Calculated properties

C2H4 adsorbed on H-terminated Si(100)-(2×1) with one H per dimer atom, undissociated, 0.85 molecules/nm² by HSE06-D3//r2SCAN+rVV10 (remark: not checked against measurements; at best metastable, as a reacted form is lower in r2SCAN+rVV10) -> adsorption energy (negative if bound) -0.21 eV
SiO2/Si3N4, Si atom (bonded to 3 O at 1.60 to 1.66 Å and 1 N at 1.77 Å; 0.5 Å into the amorphous Si3N4 from the interface) in a stack by r2SCAN ΔSCF on HSE06 geometries (remark: atoms' shifts narrowly missed their lab check; one small model of the interface; the frozen core made Si's shifts 12% too large in test molecules) -> Si 2p core-electron binding energy shift (ΔCEBE), with the a-Si3N4 interior average set to zero 1.62 eV
disordered RuO2 on Ru(0001) with an OH density of 3.8 nm⁻² (ruthenium native-oxide model), tricarbonyl(trimethylenemethane)ruthenium adsorbed on a full inhibitor layer of acetic acid (bound by AcOH + OH* → C2H3O2* + H2O; 3.8 per nm²), less one molecule per cell,, 1.57 nm² slab cell, gas phase at 10 Pa by transition-state theory on rev-vdW-DF2//r2SCAN+rVV10 (remark: not checked against measurements; its electronic state is in doubt; one patch of a glass that a learned potential made; the reference layer relaxed to a lower form; with estimated vibrations) -> log10 of the equilibrium fractional coverage by the intact molecule at 250 °C, ignoring reactions -8.6
amorphous InGaZnO4, O atom (bonded to 2 In and 1 Ga; 3.03 Å from the defect) at interstitial H (charge +1; as a hydroxyl; nearest metals Zn at 2.3 Å, In at 2.5 Å, In at 2.6 Å, Ga at 2.8 Å and Zn at 3.0 Å) by LAK on r2SCAN geometries (remark: such values missed their lab check; a learned potential made the glass) -> C_Q(¹⁷O) 4.58 MHz
CuAu-type In0.5Ga0.5As, sulfur dopant on an arsenic site (S_{As}), In and Ga in alternate (001) planes (the real alloy is mostly random), charge +1, atom: Ga with 3 As at 2.46 Å and 1 S at 2.52 Å, 2.5 Å from the defect by PBEsol ΔSCF on r2SCAN geometries (remark: such values missed their lab check, which had only other elements; one k-point can split like atoms by about 0.3 eV) -> ΔE_B(Ga 2p) relative to the perfect crystal 0.50 eV
hydroxylated m-ZrO2(-111), bridging OH coverage 4.5 nm⁻², reaction O-H* + Ru(tmm)(CO)3 → O-Ru(CO)3(tmm·H)* (Ru(tmm)(CO)3 = tricarbonyl(trimethylenemethane)ruthenium) at a full inhibitor layer of 3-hexyne (bound by hexyne + H* → C6H11*; 3.0 per nm²), 1.33 nm² slab cell, gas phase at 10 Pa by transition-state theory on rev-vdW-DF2//r2SCAN+rVV10 (remark: not checked against measurements; a higher saddle may lie on the way; the product can fall back, so it assumes a further step that takes 1 s; with estimated vibrations) -> log10(r_net / s⁻¹) per site at 150 °C, competing reactions neglected -44.4, log10(r_net / s⁻¹) per site at 250 °C, competing reactions neglected -38.5, log10(r_net / s⁻¹) per site at 350 °C, competing reactions neglected -34.5
amorphous In-Ga-Zn oxide (In:Ga:Zn = 3:1:2), Zn atom (bonded to 5 O; 3.27 Å from the defect) at interstitial H (charge -1; as a hydroxyl; nearest metals Zn at 2.3 Å, Zn at 2.5 Å, In at 2.8 Å, In at 2.8 Å and Zn at 2.9 Å) by HSE06 on r2SCAN geometries (remark: such values missed their lab check; a learned potential made the glass; it may ionize in a larger cell; metals trap two of the electrons, and in HSE06 such forms are almost never as stable as charge +1) -> ⁶⁷Zn C_Q -28.9 MHz
Mo interstitial in a-Zr2Al2O7, charge: +3, configurational average over supercells by HSE06 on r2SCAN geometries (remark: not checked against measurements; a learned potential made the glass; a lower path may be missing; a saddle is unconfirmed) -> migration barrier over 10 Å from the lowest-energy site 5.85 eV
gas-phase reaction GeMe3(iBu) → GeHMe3 + Me2C=CH2 by transition-state theory on PBE0-D3(BJ) (remark: not checked against measurements) -> log10 of the high-pressure-limit unimolecular rate constant k∞ in s⁻¹ at 200 °C -25.5, log10 of the high-pressure-limit unimolecular rate constant k∞ in s⁻¹ at 300 °C -18.8, log10 of the high-pressure-limit unimolecular rate constant k∞ in s⁻¹ at 400 °C -14.0
tetragonal PdCu4 intermetallic [#84], r2SCAN-relaxed structure by LAK + Boltzmann transport with a constant mean free path (remark: not checked against measurements) -> three-axis average of the transverse orbital MR at a field-mean free path product of 100 T nm 7.6 %, three-axis average of the transverse orbital MR at a field-mean free path product of 1000 T nm 120 %, ordinary (orbital) longitudinal magnetoresistance averaged over three axes at a field–mean-free-path product of 100 T nm 4.2 %, ordinary (orbital) longitudinal magnetoresistance averaged over three axes at a field–mean-free-path product of 1000 T nm 50 %
CHCHCH adsorbate on PtSi(011) with Si termination, indexed with axes b < a < c by r2SCAN+rVV10//rev-vdW-DF2 (remark: the same calculation in rev-vdW-DF2 missed its lab check) -> formation energy referenced to gas-phase CH4 and H2 3.09 eV
tetragonal Ti2CN [#141], bound H–vacancy pair, with the vacancy on the N site,, nearest neighbors of H: 6 Ti by r2SCAN meta-GGA -> shortest hydrogen-titanium distance 2.25 Å, d(H–V_N) with the vacancy at the nearest ideal N site 0.00 Å
amorphous SiO2 network, one CO2 molecule, single-cell bottleneck in a ring containing 9 silicon and 9 oxygen atoms, center-to-nearest-atom distance 2.19 Å in the pristine glass, closest approach 2.53 Å between C and O, evaluated at the transition state by r2SCAN+rVV10 (remark: a learned potential made the glass) -> highest harmonic frequency from the guest-only partial Hessian 2420 cm-1, 2nd highest harmonic frequency of the guest (host atoms fixed) 1360 cm-1, 3rd highest harmonic normal-mode frequency of the gas species with the glass network fixed 630 cm-1, 4th highest harmonic frequency of the guest (host atoms fixed) 620 cm-1, 5th highest harmonic frequency of the guest (host atoms fixed) 260 cm-1, 6th highest harmonic frequency of the guest (host atoms fixed) 210 cm-1
clean Si(001)-2x1 with its in-plane lattice constant changed by −3.0%, reaction In (adatom) + Si (top layer) → In (top layer) + Si (adatom) (an adatom's exchange into the top layer), slab model with a 2.22 nm² lateral cell by rev-vdW-DF2//r2SCAN+rVV10 (remark: not checked against measurements; its electronic state is in doubt) -> energy of reaction to the product, lowest-energy site found 0.93 eV
dissociation of adsorbed CH3OH to adsorbed CH3 and OH on Sc/Si-terminated ScSi(010) (c < a < b setting) by RPBE//rev-vdW-DF2 -> transition-state energy relative to the gas-phase reactant 0.47 eV
undercoordinated Si site (one dangling bond, three bonds to Si) occupied by N instead of Si near the interface between a film of HfO2 and its Si(001) substrate, depth 0.7 Å in the Si, lower (001) face against HfO2, interface 2 by TASK (remark: one site in one model; shallow levels aren't counted; its depth differs with its charge) -> stable charge state at the Si VBM 0.00 e, stable charge state with the Fermi level at the conduction band minimum of Si -2 e
the aqueous cleavage of the Si-N bond of SiF3-NHSiH3 (a cluster model of silicon nitride) by HCl, 3 further explicit waters, etchant at 1 mol/L, its parts already together, associative path by r2SCAN-D4/SMD//B3LYP-D4 (remark: this method missed its lab check) -> relative Gibbs energy of the pre-reactive complex (25 °C, separated reactants as zero) 22.2 kJ mol⁻¹, G(TS1) − G(separated reactants) for Si–O formation at 25 °C 35.8 kJ mol⁻¹, relative free energy ΔG of the adduct IM1 at 25 °C (separated reactants taken as zero) 30.0 kJ mol⁻¹, ΔG(separated reactants → TS2) at 25 °C with 2 H transfers in TS2 31.1 kJ mol⁻¹, Gibbs free energy change from the separated reactants to the second intermediate, an adduct, at 25 °C -11.0 kJ mol⁻¹, Gibbs energy of the third transition state relative to the separated reactants (Si-Cl forms and Si-N breaks, 25 °C) 42.5 kJ/mol
amorphous Al2O3 with 7.2 OH per nm², Al atom (bonded to 3 C, and to O of the surface) of intact adsorbed AlEt3, coverage 0.90 per nm² by r2SCAN on r2SCAN+rVV10 geometries (remark: one small patch, and a learned potential made the glass; the surface is metastable, as it has a lower form) -> Bader charge on Al in the ground state 2.31 e, Bader charge of Al with the core hole (hole charge included) 2.38 e, Bader electrons gained by the adsorbate upon core-hole creation (overestimates the charge transfer) 0.14
O vacancy near the interfaces of Hf0.5Zr0.5O2 over SiO2 on Si(001), 2.6 Å into the amorphous SiO2 from interface 3, the second interface of SiO2 with Hf0.5Zr0.5O2, at a site bonded to 1 Hf + 1 Si by HSE06 hybrid DFT (remark: one site in one model; this method missed its lab check) -> mass-weighted displacement ΔQ between charge states +2 and +1 5.9 amu^½ Å
the reaction AlH(CH3)2* + NiCl2* → AlH(CH3)2Cl* + NiCl* on Al/Ni-terminated NiAl(110) by optB88-vdW//rev-vdW-DF2 (remark: the same calculation in rev-vdW-DF2 missed its lab check; only an estimate, as no saddle converged; further bonds break past the saddle) -> barrier height from the separately adsorbed reactants 0.97 eV
GaAs (gallium arsenide), interstitial oxygen atom (O_{i}), lowest-energy structure taken separately for each charge by r2SCAN meta-GGA -> relaxation volume for q = -2, E_F at the VBM 7.7 Å³, Ω_rel for q = -2 with E_F at the conduction-band minimum -27.8 Å³, slope of defect formation energy vs. (001) biaxial tensile strain, charge state -2, Fermi level at VBM -40 meV/%, strain derivative of the defect formation energy under uniaxial tension along [110], charge state -2, Fermi level at the VBM -20 meV/%
wurtzite AlN [P63mc], P on Al's site, in its lowest form at each charge by r2SCAN meta-GGA (remark: not checked against measurements) -> E(0/2-) - E_VBM 4.11 eV, dε(0/-2)/dP, referenced to the VBM 24 meV/GPa, shift per unit pressure of the (0/-2) trap depth measured from the conduction band edge, E_C − E_T 18 meV/GPa
Ir(CH2CHCH2)(CO)3* fragmentation step giving Ir(CH2CHCH2)(CO)2* + CO* on an Ir(111) slab by RPBE//rev-vdW-DF2 (remark: this method puts whole depositions too far uphill; a bond is so stretched that an adsorbate may be little more than its pieces; a ligand is bound by another atom than usual) -> ΔE_rxn (species adsorbed separately) -1.06 eV
Mo2NiB2 [Immm], r2SCAN structure, axes a < b < c by LAK -> ballistic conductance per unit area across the (111) plane 0.445 ×10¹⁵ S/m²
orthorhombic Cu3Al intermetallic [#59], vacant copper site (Va_{Cu}), in the setting with a < b by PBEsol + transition-state theory with r2SCAN vibrations (remark: the same calculation in r2SCAN missed its lab check on diffusion in compounds) -> log₁₀ of the defect's own diffusivity parallel to b (cm²/s, not multiplied by defect concentration) at 300 °C -8.8
N-doped amorphous Ga-Zn-O (one N_O, Ga:Zn = 1:1), oxygen site, original nearest neighbors: Ga 1.80 Å, Zn 1.85 Å, Zn 1.96 Å by HISS (remark: a learned potential made the glass; not checked against measurements, and a related check on crystals missed; a single hole may be bound too weakly; one site in one model) -> U_eff 0.82 eV
cubic Al3Li intermetallic [#221], aluminum self-interstitial (Al_{i}) by r2SCAN + transition-state theory with r2SCAN vibrations (remark: this method missed its lab check on diffusion in compounds; its lowest form is Al on Li's site plus Li interstitial; the barrier is too low for transition-state theory; an unusually small prefactor, for which the harmonic approximation is untested) -> log₁₀ of the defect's own diffusivity (cm²/s, not multiplied by defect concentration) at 300 °C -1.9
gaseous FeF(CO), name: carbonylfluoroiron by ωB97M-V//ωB97X-D3(BJ) (remark: not a one-electron transition, so may not be a spectrum's first strong band) -> cation relaxation energy (E_relaxed − E_neutral geometry) -0.88 eV
bare Pt(111), one impact of a neutral 14.3 eV Xe atom, incident at 45° from the normal, on a line that passes 1.09 Å from Pt at the top and 1.00 Å from Pt at the top, slab at 0 K, depths below the host's highest atom, negative above it by r2SCAN molecular dynamics (remark: one trajectory, not a mean) -> kinetic energy (KE) of the bombarding particle after 87.7 fs 6.08 eV, kinetic energy (KE) of the bombarding particle after 96.1 fs 5.76 eV, kinetic energy (KE) of the bombarding particle after 137.8 fs 7.11 eV, kinetic energy (KE) of the bombarding particle after 177.6 fs 7.36 eV, kinetic energy (KE) of the bombarding particle after 236.9 fs 7.34 eV, kinetic energy (KE) of the bombarding particle after 276.5 fs 7.29 eV
zinc blende Si0.5Ge0.5, zinc dopant on a silicon site (Zn_{Si}), ordered alloy, lowest-energy configuration for each charge state by HSE06 hybrid DFT (remark: not checked against measurements) -> relaxation volume for q = -1, E_F at the VBM 3.8 Å³, Ω_rel for q = -1 with E_F at the conduction-band minimum 6.6 Å³, slope of defect formation energy vs. (001) biaxial tensile strain, charge state -1, Fermi level at VBM -26 meV/%, lowest slope of formation energy vs. tensile strain among defect orientations, uniaxial stress along [110], charge -1, Fermi level at the valence band maximum -38 meV/%, maximum strain derivative of the defect formation energy over orientations, uniaxial tension along [110], charge state -1, Fermi level at the VBM 13 meV/%
heavily arsenic-doped 3C-SiC (F-43m, doping concentration 3.0×10²¹ cm⁻³, 6.25% C-site substitution), periodic charge-neutral doping, pristine r2SCAN lattice constants, SOC not included by LAK on r2SCAN geometries (remark: the same calculation in HSE06 missed its lab check) -> theoretical ΔE_g (undoped host, same electron density, jellium background) -0.103 eV, Drude effective mass of the pure host with as many conduction electrons on a homogeneous positive background 0.414 m_0, unscreened ħω_p (undoped host, same electron count, jellium background) 3.17 eV
BuNH2 adsorbed on bare β-Mo2N(001), undissociated, 0.69 molecules/nm² by r2SCAN+rVV10 (remark: the surface is metastable, as it has a lower form) -> closest bonding distance of adsorbate N to surface Mo 2.28 Å, largest change in C–N bond distance upon adsorption 0.023 Å, largest change in C–H bond distance upon adsorption 0.013 Å, largest change in C–C bond distance upon adsorption -0.010 Å